Simulation summary

Cu at the Σ5 (001) twist grain boundary in bcc Mo, solute concentration at the boundary of 1 atom/0.99 nm² by RPBE (remark: only its sign in r2SCAN was checked against measurements) => Rice-Wang change in work of separation per solute atom, solute at its most stable site on either fracture surface (negative if embrittling) -0.91 eV
Mg at the Σ9 (111)/(-1-15)[1-10] asymmetric tilt grain boundary in fcc Cu, one solute atom per 1.00 nm² by r2SCAN (remark: only its sign was checked against measurements) => Rice-Wang change in work of separation per solute atom, solute at its most stable site on either fracture surface (negative if embrittling) -0.35 eV, areal change in separation energy caused by the solute, for the most favorable site on either fracture surface -0.06 J m-2
oxygen at the Σ13 (31-40)[0001] symmetric tilt boundary of hexagonal close-packed Ru, solute concentration at the boundary of 1 atom/0.83 nm² by RPBE (remark: only its sign in r2SCAN was checked against measurements; the host has moments that may be an artifact) => change in ideal work of separation per segregant atom, Rice-Wang thermodynamic model, segregant remaining at its as-fractured site (negative if embrittling) -2.39 eV